Q: What does r²SCAN ΔSCF on r²SCAN+rVV10 geometries give for a surface Ru atom (bonded to 9 Ru, and to O of the adsorbate; level with the adsorbate-free surface's top heavy atom) beside intact adsorbed MeOH on adsorbate-free Ru(0001) (areal coverage of 0.99 per square nanometer)?
A: The Ru 3d5/2 binding energy (referenced to the Fermi level, calibrated to one measured line) is 279.84 eV, the binding energy offset of the ruthenium 3d5/2 photoemission peak from the substrate's own peak is -0.16 eV, the ΔBE_initial(Ru 3d5/2) vs. substrate peak is -0.11 eV and the final-state term of ΔE_B(Ru 3d5/2) relative to the substrate peak is -0.05 eV.

Task: estimate the r²SCAN ΔSCF on r²SCAN+rVV10 geometries result for a surface Ru atom (bonded to 6 Al and 4 Ru, and to Cl of the adsorbate; 0.1 Å above the adsorbate-free surface's top heavy atom) beside intact adsorbed HCl on RuAl(110) (clean surface) (areal coverage of 1.00 per square nanometer) (remark: its lab check passed, but had no case like this; its calibration, in a metal, may not carry over; at best metastable, as a reacted form is lower).
Answer: Ru 3d5/2 binding energy (referenced to the Fermi level, calibrated to one measured line) 278.72 eV